First-principles data

Calculations on PdRhNi2AsP (space group P4mm) with HSE06 hybrid DFT yield a mean atomic volume of 13 Å³ per atom.